[SevenNet-0+D3(BJ) (machine-learned potential)] rhombohedral MgGeBr₆ [R3, no. 146]: bulk modulus = 13 GPa